Crystal & Symmetry & System & Functional & Heat of formation [eV per atom] & experiment \\
\hline
Ag2HfVO5 & Pna21, no. 33 & - & r²SCAN+U & -2.16 & - \\
Zr4V5Mo3 & P-6m2, no. 187 & - & PBEsol & -0.05 & - \\
SmFe4Al8 & P1, no. 1 & - & r²SCAN & -0.33 & - \\
B20-type manganese monogermanide & - & - & PBEsol & -0.14 & - \\
ScSiBi4 & C2/m, no. 12 & - & r²SCAN+rVV10 & -0.18 & - \\
BiScO2 & P-1, no. 2 & spin-restricted & r²SCAN+rVV10 & -2.56 & - \\
ReRu & P-6m2, no. 187 & - & r²SCAN & -0.08 & - \\
BiNbReO6 & P21/c & - & HSE06 & -1.86 & - \\
Cu7MgO8 & P-1, no. 2 & - & r²SCAN+U+rVV10 & -1.06 & - \\
YMg2Pt & Cmcm, no. 63 & - & revTPSS & -0.64 & - \\
LaTiSbS6 & Pnma & - & r²SCAN+rVV10 & -1.19 & - \\
Ga2CrO5 & P-1 & - & r²SCAN+U & -2.06 & - \\
Tl5PbSi3 & P-3m1, no. 164 & - & r²SCAN & 0.04 & - \\
Al2V3SiO8 & Amm2 & - & r²SCAN+U & -2.78 & - \\
βII-lithium orthovanadate & - & - & HSEsol & -2.48 & - \\
CoPt2Te4 & P3m1, no. 156 & spin-restricted & r²SCAN+rVV10 & -0.26 & - \\
Fe2VO5 & P21/c, no. 14 & - & r²SCAN+U & -1.94 & - \\
MnZn2P2 & P-3m1, no. 164 & - & r²SCAN+rVV10 & -0.30 & - \\
Cr2Ga3Si & P4mm, no. 99 & - & r²SCAN & -0.07 & - \\
Mn4Co8Si3B & Pm-3m, no. 221 & - & r²SCAN & -0.34 & - \\
CrSi2-type niobium digermanide & - & - & r²SCAN & -0.33 & formation enthalpy -87.1 kJ/mol (hexagonal, 298 K, derived from disproportionation temperature and thermodynamic data) \\
Ag5PO4 & I-42m, no. 121 & - & r²SCAN+rVV10 & -0.88 & - \\
ZnSbCl7 & C2/m, no. 12 & - & r²SCAN+rVV10 & -1.08 & - \\
Cu2ZnO3 & F222 & - & r²SCAN+U & -1.07 & - \\